Simulation summary

θ-TaN (No. 187), under biaxial strain of +0.75% in the (10-10) plane | r2SCAN+SOC | density of states within about 0.2 eV of the Fermi energy: 0.025 states/eV per atom | ΔE vs. the undeformed cell: 3.042 meV/atom | avg. in-plane stress (+ = tension): 5.993 GPa
RuGa2 (No. 70), under biaxial strain of +0.75% in the (001) plane | PBEsol+DMFT | max. long-lived d moment (PM state): 0.000 μB | highest instantaneous on-site magnetic moment of the d electrons: 1.465 μB
ordered Mo0.25W0.75O3 (No. 6), (001) plane strained biaxially by +1.6%, remaining dimensions unchanged | PBEsol | minimum optical phonon frequency ω_min at the Γ point (imaginary modes negative): -197.8 cm-1
GaAlSb2 (Pmn21) | HSE06 | calculated band gap: 1.08 eV